{"compound": "SnPtTa4Te12", "space_group": "No. 2", "method": "PET-OMat-S (machine-learned potential)", "remark": "doubtful: it includes the strain energy of another functional's geometry", "energy of mixing from PtTa2Te6 and SnTa2Te6 in the C2/m structure [meV/atom]": 4.255}